Simulation summary

Crystal	System	Method	Remark	Result
a-InGaZnO4 (low density, 5.53 g/cc)	hydroxyl's O at interstitial H (charge +1)	LAK on r2SCAN geometries	such values missed their lab check; a learned potential made the glass; some sites aren't minima in HSE06; some sites include a lasting rearrangement of the glass	mean absolute ¹⁷O NQCC (C_Q) for the 5 sites with a first coordination shell of 2 In and 1 Zn 5.51 MHz; size of the quadrupole coupling C_Q of ¹⁷O (mean over the 3 sites where it's bonded to 3 In) 5.76 MHz; mean absolute ¹⁷O NQCC (C_Q) for the 4 sites with a first coordination shell of 1 In and 1 Ga 6.51 MHz; size of the quadrupole coupling C_Q of ¹⁷O (mean over the 3 sites where it's bonded to 1 In, 1 Ga and 1 Zn) 5.61 MHz
OH-terminated amorphous SiO2 (4.1 OH nm⁻²)	tricarbonyl(trimethylenemethane)ruthenium adsorbed on a full inhibitor layer of (tert-butyl)(dimethylamino)dimethylsilane (bound by SiMe2(tBu)(NMe2) + H* → SiC6H15* + C2H7N; 2.1 per nm²), less one molecule per cell,, lateral cell area: 1.45 nm²	transition-state theory on optB88-vdW//r2SCAN+rVV10	not checked against measurements; one patch of a glass that a learned potential made; the slab has a lower form; with estimated vibrations	molecular desorption activation energy from the local Arrhenius slope at 250 °C 0.77 eV; common logarithm of k_des in s⁻¹ for the molecularly adsorbed species leaving intact at 150 °C 8.4; common logarithm of k_des in s⁻¹ for the molecularly adsorbed species leaving intact at 250 °C 10.2; common logarithm of k_des in s⁻¹ for the molecularly adsorbed species leaving intact at 350 °C 11.3